Simulation summary

zinc blende indium monophosphide was studied in r2SCAN+rVV10, where its formation energy equals -0.35 eV per atom. Experiment gives it a formation enthalpy of -88.7 kJ/mol, or -0.46 eV/atom (298 K).